DFT results

We ran r²SCAN on Ge3N2O3 (#36) and found that its bulk modulus B0 is 214 GPa.

When CdNi (#123) is calculated with r²SCAN, the bulk modulus B0 is 131 GPa.

When Gd8O48Sc8TeW7 (#1) is calculated with r²SCAN, the bulk modulus B0 is 161 GPa.

We ran r2SCAN+U on AlCo7Cu8O16 (#166) and found that its bulk modulus B0 is 199 GPa.

When tungsten(IV) selenide (#187) is calculated with r2SCAN+rVV10, the bulk modulus B0 is 51 GPa. As measured, WSe2 (P63/mmc) has a bulk modulus of 72 GPa.

We ran GGA-PBEsol on NiGe2SiO7 (P1) and found that its bulk modulus B0 is 151 GPa.

When Ca2(BO3)Cl (P21/c) is calculated with r²SCAN, the bulk modulus B0 is 69 GPa.

When B6IrRe2 (#189) is calculated with r²SCAN, the bulk modulus B0 is 340 GPa.

When As2Be2SiTe (#119) is calculated with r2SCAN+rVV10, the bulk modulus B0 is 77 GPa.

When Ag3InMg2 (#164) is calculated with r²SCAN, the bulk modulus B0 is 77 GPa.

We ran GGA-PBEsol on Hf5ReOs4 (R-3m) and found that its bulk modulus B0 is 237 GPa.

When LaLu2ScTe6 (#36) is calculated with r²SCAN, the bulk modulus B0 is 37 GPa.